DFT results

| compound | symmetry | theory | mass density [g/cm³] | formation energy with respect to competing phases [meV/atom] | cohesive energy per atom [eV/atom] |
|---|---|---|---|---|---|
| Ca2 F1 Ga2 Ge1 In1 O12 Si2 | P2_1/m | r²SCAN | 4.50 | 85 | 5.48 |